Calculated properties

Formula & Symmetry & Case & Functional & Remark & Result \\
\hline
clean (100) facet of TiN & - & ordered monolayer of the sulfonic acid C4H10O3S (R-SO3H → RSO3* + ½ H2, R = butyl), coverage 4.48 molecules nm⁻², 2 per surface cell & rev-vdW-DF2 & - & number of gauche bonds in the tails 0 per cell; mean number of bonds to the surface 2 per molecule; mean bond length from the molecule's O to the surface's Ti 2.07 Å \\
non-crystalline In–Ga–Zn oxide with [In]:[Ga]:[Zn] = 2:1:3 & - & O atom (bonded to 1 In, 1 Ga and 2 Zn at 1.85 to 2.32 Å), pristine structure from quench run 6 & HSE06 on r2SCAN geometries & such values missed their lab check; a learned potential made the glass & quadrupole coupling C_Q of ¹⁷O 2.87 MHz \\
reaction Al(EtCp)(CH3)2* → Al(EtCp)(CH3)* + CH3* on Al-terminated NiAl(100) & - & - & rev-vdW-DF2 & this method missed its lab check & energy of the transition state relative to the gas-phase reactant -2.37 eV \\
aqueous-phase oxidation of Si(GeH$_3$)(OH)$_2$-GeH$_3$ (a model cluster for SiGe) with H$_2$O$_2$ at the Si-Ge bond & - & 2 extra explicit H2O, [etchant] = 1 M, multistep oxidation pathway & B3LYP-D4/C-PCM & this method missed its lab check; a lower path may exist; ωB97M-V's barriers for Ge and SiGe are far above those from measured etch rates & Gibbs energy rise at 25 °C (between the two points that set ωB97M-V's barrier) 101.9 kJ/mol \\
the aqueous cleavage of the Ti-N bond of Ti(OH)3-NHTi(OH)3 (a cluster model of the oxidised surface of a nitride of Ti) by NH3 & - & 3 further explicit waters, etchant at 1 mol/L, a path on which the metal first binds the new group & r2SCAN-D4/SMD//B3LYP-D4 & this method missed its lab check; the change with temperature is unreliable; the metal has fewer neighbors than in many solids, so may react far more easily than its film; the metal may hold too few waters; ωB97M-V's barriers on metals are below measured ones; forms with a further bridge, which can be much lower, were left out & log10 of the Eyring rate per bond in s⁻¹ (80 °C, 1 mol/L of etchant) 8.4 \\
hydroxylated monoclinic ZrO2(001), with 7.5 bridging OH per nm² & - & reaction O-TiCl3* + H2O → O-TiCl2(OH)* + HCl (co-reactant's ligand exchange; following O-H* + TiCl4 → O-TiCl3* + HCl; the grafted Ti is bonded to two O and one OH of the surface), 1.07 nm² cell & r2SCAN+rVV10 & - & highest occupied level of the slab (before the step, relative to vacuum) -7.73 eV; lowest unoccupied level of the slab (before the step, relative to vacuum) -4.77 eV; highest occupied level of the slab (after the step, with any gaseous product gone, relative to vacuum) -7.60 eV; lowest unoccupied level of the slab (after the step, with any gaseous product gone, relative to vacuum) -4.27 eV \\
aniline adsorbed on graphite(0001) & - & coverage 0.77 per nm², intact & RPBE-D3//r2SCAN+rVV10 & - & adsorption energy (negative if bound) -0.55 eV \\
hydroxylated α-Al$_2$O$_3$(0001) surface with 15.3 bridging OH groups per nm² & - & C atom (in a molecule with no bond to the surface; bonded to 2 H, N and C; one of 4 alike) of intact adsorbed Hf(NEtMe)4, coverage = 0.73/nm2 & PBEsol ΔSCF on r2SCAN+rVV10 geometries & not checked against measurements & core-level C 1s binding-energy shift (relative to C bonded to 2 H, N and C in gaseous Hf(NEtMe)4) -0.76 eV \\
BN & P63/mmc & layered hexagonal structure, in tension along [10-10], other stresses relaxed & r2SCAN+rVV10 & - & volume change (at 1% tensile strain) 0.8 %; volume change (at 2.5% tensile strain) 1.9 %; volume change (at 5% tensile strain) 3.9 %; volume change (at 7.5% tensile strain) 5.7 %; volume change (at 10% tensile strain) 7.8 %; volume change (at 12.5% tensile strain) 9.1 % \\
a-HfO$_2$ on monolayer WS$_2$ & - & O atom (bonded to 3 Hf at 2.01 to 2.28 Å; 2.4 Å from the defect's centre; 3.7 Å into the amorphous HfO2 from the interface) at an O vacancy (charge +2; 2.1 Å into the amorphous HfO2 from the interface) in a stack & r2SCAN ΔSCF on HSE06+D3(BJ) geometries & atoms' shifts narrowly missed their lab check; one small model of the interface; includes a wider rearrangement of the stack & core-level O 1s binding-energy shift (relative to the same atom without the defect) 0.76 eV \\
reaction RuF5* → RuF4* + F* on Ru/Si-terminated CsCl-type RuSi(110) with 7.2 CH3 per nm² preadsorbed & - & 0.97 nm² surface supercell & harmonic transition-state theory on RPBE//rev-vdW-DF2 & the saddle has no imaginary mode on a rigid slab; the surface itself rearranges; the layer rearranges into a higher form than its reference, and a lower one may exist; the saddle is mainly another motion than the bond's breaking; may be too fast, as any rise to the separated fragments isn't counted & log10 of the reaction probability per collision from the gas (300 °C, if the layer doesn't block it) -10.2 \\
non-crystalline In–Ga–Zn oxide with [In]:[Ga]:[Zn] = 1:1:2 & - & Zn atom (bonded to 4 O and 1 H; to 4 O without the defect; 1.75 Å from the defect) at an O vacancy with one H 4.8 Å away (charge -1; as H on metal; the missing O was bonded to 1 In and 2 Zn; the metals nearest to the vacant site are In at 1.4 Å, Zn at 2.0 Å, Zn at 2.5 Å, Zn at 3.1 Å and Zn at 3.3 Å) & HSE06 on r2SCAN geometries & such values missed their lab check; a learned potential made the glass; metals trap two of the electrons, and in HSE06 such forms are almost never as stable as charge +1 & quadrupole coupling C_Q of ⁶⁷Zn -16.5 MHz \\
gaseous GeHMe3 & - & name: trimethylgermane & binary-encounter-Bethe (BEB) theory on G0W0 levels//ωB97X-D3(BJ) & not checked against measurements & total electron-impact ionization cross section at 12 eV 0.427 Å²; total electron-impact ionization cross section at 15 eV 1.87 Å²; total electron-impact ionization cross section at 20 eV 5.31 Å²; total electron-impact ionization cross section at 30 eV 9.99 Å²; total electron-impact ionization cross section at 50 eV 13.4 Å²; total electron-impact ionization cross section at 70 eV 13.8 Å² \\
zircon (ZrSiO$_4$) & - & complex of hydrogen at an interstitial site and hydrogen at an interstitial site, charge +1, spin 1/2, about C1 symmetry, nucleus: O with 1 Si at 1.61 Å and 2 Zr at 2.17 to 2.20 Å, 2.17 Å from the atom with the most spin & hybrid DFT (HSE06) & this charge is never the stable one & principal ¹⁷O hyperfine value (smallest in size) -0.19 MHz; principal ¹⁷O hyperfine value (middle in size) 7.50 MHz; principal ¹⁷O hyperfine value (largest in size) 8.06 MHz; core-polarization part of the isotropic ¹⁷O hyperfine coupling 1.21 MHz \\
monoclinic β-Ga$_2$O$_3$ (C2/m) with 5.56% of the O atoms replaced by Se (3.2×10²¹ cm⁻³) & - & periodic neutral doping, site next to 3 Ga atoms (1 tetrahedral), host r2SCAN lattice, without spin-orbit coupling & DFT (r2SCAN) & not checked against measurements & shift of the conduction band edge on doping (aligned at the host's cores) 0.268 eV; spectral weight kept by the conduction band edge 92 %; share of the conduction band edge on Se 2.9 % \\
α-cristobalite SiO2(101) with 4.9 single silanols per nm² & - & reaction O-TaCl3(OH)* + H2O → O-TaCl2(OH)2* + HCl (co-reactant's ligand exchange; following O-H* + TaCl5 → O-TaCl4* + HCl and then O-TaCl4* + H2O → O-TaCl3(OH)* + HCl; the grafted Ta is bonded to one O and one OH of the surface), 1.63 nm² cell & r2SCAN+rVV10 & not checked against measurements & reaction energy (from the separated reactants to the separated products) 0.13 eV; reaction energy (from the separated reactants to the separated products, at the best site found) -0.17 eV; reaction energy (from the separated reactants to the adsorbed products, before desorption) -0.41 eV; desorption energy of the gaseous product 0.54 eV \\
amorphous Al$_2$O$_3$/amorphous In$_3$GaZn$_2$O$_8$ heterostructure & - & O atom (bonded to 1 H at 0.98 Å, 1 Zn at 1.97 Å, 1 Ga at 1.98 Å and 1 In at 2.45 Å; bonded to the added H; 1.6 Å into the amorphous In3GaZn2O8 from the interface) at an In vacancy with added 2 H (charge +1; 1.5 Å into the amorphous In3GaZn2O8 from the interface) in a stack & PBEsol ΔSCF on HSE06 geometries & atoms' shifts narrowly missed their lab check; one small model of the interface; includes a wider rearrangement of the stack & core-level O 1s binding-energy shift (relative to the same atom without the defect) 2.10 eV; initial-state part of the O 1s shift (relative to the same atom without the defect) 1.56 eV; final-state (screening) part of the O 1s shift (relative to the same atom without the defect) 0.54 eV \\
amorphous In-Ga-Zn oxide (In:Ga:Zn = 4:1:1) & - & nearest metal to an H on metal at an O vacancy holding two H (charge +2) & HSE06 ΔSCF on r2SCAN geometries & not checked against measurements; a learned potential made the glass; without the cell's charged background, about 0.2 eV higher per unit of positive charge; some sites aren't minima in HSE06; some sites include a lasting rearrangement of the glass & core-level In 3d binding-energy shift (relative to its element's mean in the defect-free film, mean over 6 sites where that is In) 0.23 eV; core-level In 3d binding-energy shift (relative to its element's mean in the defect-free film, lowest of 6 sites where that is In) -0.03 eV; core-level In 3d binding-energy shift (relative to its element's mean in the defect-free film, highest of 6 sites where that is In) 0.48 eV; core-level In 3d binding-energy shift (relative to its element's mean in the defect-free film, mean over the 3 sites where it's bonded to 4 O and 1 H) 0.32 eV; core-level In 3d binding-energy shift (relative to its element's mean in the defect-free film, mean over the 3 sites where it's bonded to 5 O and 1 H) 0.14 eV \\
amorphous gallium-zinc oxide (1:1 Ga:Zn) & - & O atom (neighbours Ga at 1.82 Å (which has 4 O), Zn at 2.01 Å (3 O), Zn at 2.07 Å (4 O), Ga at 2.10 Å (5 O); 2.61 Å from the defect) at an O vacancy with one H 2.2 Å away (charge -1; as H on metal; the missing O was bonded to 1 Ga and 3 Zn; the metals nearest to the vacant site are Zn at 1.5 Å, Zn at 1.9 Å, Zn at 2.1 Å, Ga at 2.3 Å and Ga at 3.4 Å) & LAK ΔSCF on r2SCAN geometries & not checked against measurements; a learned potential made the glass; the structure isn't a minimum in HSE06; metals trap two of the electrons; without the cell's charged background, about 0.2 eV higher per unit of positive charge & core-level O 1s binding-energy shift (relative to its element's mean in the defect-free film) -0.62 eV \\
unsupported 4-cation-layer (011) slab cleaved from ferroelectric o-HfO$_2$ (Pca21) & - & polar c axis, 37 Å² surface cell with 3 H$_2$O adsorbed per face and 1 H⁺ moved from the P+ face to the P− face & HSE06 on r2SCAN+rVV10 geometries & not checked against measurements; the bare film is only metastable; some molecules are loosely bound and turn easily; sensitive to the arrangement of H & change in ionisation energy from the bare film (from the bulk band edge, mean of both faces) 0.09 eV \\
polar orthorhombic (Pca21) HfO2 with La on 6.25% of the cation sites and compensating vacancies on 1.56% of the O sites & - & (111) film at -3% biaxial strain, one quasi-random Hf30La2O63 cell, uniform polarization reversal with the polar and spacer layers swapping roles & HSE06 on r2SCAN+rVV10 geometries & not checked against measurements & switching barrier 49.2 meV per formula unit \\
dissociation of adsorbed OH into adsorbed H and O on Rh(211) with 7.5 preadsorbed C atoms per nm² & - & slab cell with a surface area of 1.07 nm² & harmonic transition-state theory on optB88-vdW//rev-vdW-DF2 & the same calculation in rev-vdW-DF2 missed its lab check on clean surfaces' barriers; the surface itself rearranges; the search may have missed a lower arrangement of the layer; may include a further rebuilding of the surface & log10 of the forward rate constant in s⁻¹ (200 °C) 0.2; log10 of the forward rate constant in s⁻¹ (300 °C) 2.4; log10 of the forward rate constant in s⁻¹ (400 °C) 3.9; log10 of the backward rate constant in s⁻¹ (300 °C, per site at unit coverages) 3.1 \\
6-cation-layer rutile (P42/mnm) GeO$_2$(101) slab in vacuum & - & (2×1) surface cell of 46 Å², 5 HF adsorbed per side & one-shot HSE06 on r2SCAN+rVV10 orbitals and geometries & not checked against measurements & surface energy (mean of both faces, relative to the crystal and free HF at 0 K) -0.81 J/m²; energy relative to the bulk rutile (P42/mnm) phase and free HF at 0 K -195.6 meV per cation; energy change from the bare film (per HF taken up, negative if favorable) -1.396 eV \\
GaN & - & complex of substitutional calcium on the gallium site and substitutional manganese on the gallium site, spin state with total moment 3 μB for defect charge 0 and 4 μB for defect charge -1 & HISS + one-dimensional multiphonon theory with HSE06 coupling & from an extrapolated curve; other routes probably dominate; such values missed their lab check badly, and real capture can be far faster & direct multiphonon capture cross-section at 300 K (hole capture at charge -1) 6.8e-16 cm² \\
isolated Cu adatom on Al(111) & - & - & transition-state theory on PBEsol with r2SCAN+rVV10's prefactor & the same calculation in r2SCAN+rVV10 missed its lab check on barriers; only a scale, as the barrier is under 3 kT & rate per path of hopping in the easiest direction (25 °C) 9.6e+11 s⁻¹; rate per path of hopping in the easiest direction (100 °C) 1.2e+12 s⁻¹; rate per path of hopping in the easiest direction (250 °C) 1.5e+12 s⁻¹; rate per path of hopping in the easiest direction (400 °C) 1.7e+12 s⁻¹ \\
gaseous Ta(CH3)(OH)2Cl2 & - & - & ωB97X-D3(BJ) & - & dipole moment 1.48 D \\
the aqueous cleavage of the Si-C bond of Si(CH3)(OH)2-CH3 (a cluster model of a low-k organosilicate) by water & - & 3 further explicit waters, in pure water, dissociative path & ωB97M-V/C-PCM//B3LYP-D4 & this method missed its lab check; no saddle was found, so a constrained structure stands in for it & Gibbs energy of the second transition state relative to the separated reactants (Si-O forms, 25 °C) 115.4 kJ/mol \\
zinc-blende GaAs & F-43m & S on As's site next to a vacancy of Ga, charge -1, spin 1/2, about Cs symmetry, nucleus: As with 4 Ga at 2.45 to 2.50 Å, 4.17 Å from the atom with the most spin, mean of 2 alike & hybrid DFT (HSE06) & the isotropic part lacks core polarization; in a test radical the isotropic part was over 25% off the all-electron value & principal ⁷⁵As hyperfine value (smallest in size) 2.82 MHz; principal ⁷⁵As hyperfine value (middle in size) 3.76 MHz; principal ⁷⁵As hyperfine value (largest in size) 51.8 MHz \\
single Ge-for-Ti substitution 2.8 Å deep in the Si/Ti-terminated C54-TiSi$_2$(131) slab & - & indexed with a < b < c, Ge off-site after relaxation & rev-vdW-DF2 & this method missed its lab check on pure metals; metastable, as a structure with a displaced host atom lies lower & substitution energy (Ge taken from solid Ge, Ti returned to solid Ti) 3.86 eV; segregation energy (from the like site 4.6 Å deep, negative if this site is favored) -0.08 eV \\
the first intermediate in the aqueous cleavage of the Si-N bond of Si(NH2)2(OH)-NHSiH3 (a cluster model of silicon nitride) by water & - & 1 further explicit water, in pure water, associative path; at this point: adduct & ωB97M-V/SMD//B3LYP-D4 & - & Si-N Wiberg bond order (bond to the leaving group) 0.73; intrinsic atomic orbital charge on the central Si 1.78 e; intrinsic atomic orbital charge on the leaving N -1.19 e \\
cubic ZnS & - & complex of substitutional aluminum on the zinc site and hydrogen at an interstitial site, most favourable atomic arrangement for each defect charge & hybrid DFT (HSE06) & not checked against measurements & relaxation volume (charge 0) 0.7 Å³; slope of the formation energy with tensile biaxial strain in the (001) plane (charge 0) -3 meV/%; slope of the formation energy with tensile strain under uniaxial stress along [110] (charge 0, minimum over orientations) -13 meV/%; slope of the formation energy with tensile strain under uniaxial stress along [110] (charge 0, maximum over orientations) 10 meV/% \\
bare Co(0001) slab & - & O atom (in CH2O; bonded to C, and to 3 Co of the surface) of the adsorbed product of the step OMe* → H2C=O* + H* (earlier: OMe is adsorbed alone), coverage = 1.19/nm2 & r2SCAN on r2SCAN+rVV10 geometries & the product may have lower forms & Bader charge of O (ground state) -1.12 e; Bader charge of O (with the core hole, counting its charge) -0.75 e; adsorbate's gain of Bader electrons with the core hole (which overstates the charge transfer) 0.77 \\